Calculated properties

1. silanol-terminated SiO2(101) in the α-cristobalite structure, αOH = 4.9 OH/nm² (single silanols only), reaction O-Si(OEt)3* + O3 → O-Si(OEt)2(OCHMe-OOOH)* (oxidant's insertion; following O-H* + Si(OEt)4 → O-Si(OEt)3* + EtOH; the grafted Si is bonded to one O of the surface), periodic surface cell, 1.63 nm²: rev-vdW-DF2//r²SCAN+rVV10 (remark: not checked against measurements; one determinant describes ozone poorly) Ea (relative to the adsorbed state) 0.56 eV, TS energy vs. separated reactants 0.28 eV, Ea,rev 2.53 eV, maximum uphill energy along the reaction pathway, from any state to any later one 0.56 eV
2. Ge(111) with every top Ge atom bearing a single F, etch step (*Ge)3GeF + H2O(g) + H2O(g) → (*Ge)3Ge(OH) + HF(g) + H2O(g) (H2O replacing F, with a second H2O as the proton's relay), 1.25 nm^2 surface supercell: HSE06-D3(BJ)//r²SCAN+rVV10 (remark: r2SCAN+rVV10 missed its lab check on barriers) activation energy Ea, referenced to the adsorbed state 0.20 eV, ETS relative to the separated reactants -0.83 eV, reverse barrier from the adsorbed products 0.14 eV, highest overall barrier between any state and a later state, with the desorption step counted 1.13 eV
3. a-Si3N4 (NH2 areal density = 4.3 nm⁻², NH areal density = 4.3 nm⁻²), etch step (*N)Si(OH)3 + H2O(g) + H2O(g) → *NH + H2O(g) + Si(OH)4(g) (H2O breaking the last Si-N back bond, with a second H2O as the proton's relay; once the site has reacted with 2 H2O), four-coordinate Si site, Si-O = 1.63/1.64/1.64 Å and Si-N = 1.71 Å in the initial state, 1.71 Å bond dissociates, 1.16 nm² periodic cell: HSE06-D3(BJ)//r²SCAN+rVV10 (remark: r2SCAN+rVV10 missed its lab check on barriers; its edge-sharing tetrahedra may be unusually reactive; one patch of a glass that a learned potential made; one site of one small amorphous model; the surface is metastable, as it has a lower form) forward barrier from the adsorbed state 1.86 eV, ETS (relative to separated reactants) 0.66 eV, reverse barrier from the adsorbed products 1.74 eV, maximum energy increase from any state to any later state along the reaction path, counting desorption 1.87 eV
4. dimerized Si(100)-(2×1) with one terminal Si-Cl bond per dimer atom, etch step (*Si)2(*SiCl)SiCl + HCl(g) → (*Si)(*SiCl)SiCl2 + *SiH (HCl breaking the Si-Si back bond; doped with As; As in place of a subsurface Si, two bonds from the site), supercell cross-section 1.18 nm²: HSE06-D3(BJ)//r²SCAN+rVV10 (remark: r2SCAN+rVV10 missed its lab check on barriers; a lower path may exist; a state is metallic, and so sensitive to the k-mesh; for very heavy doping, and the dopant's effect is uncertain by about 0.1 eV; its electronic state is in doubt; other bonds change too) forward barrier from the adsorbed state 1.73 eV, ETS (relative to separated reactants) 1.57 eV, back-reaction barrier from an intermediate 1.08 eV, largest energy rise from any state to a later one on the reaction profile (overall barrier) 1.73 eV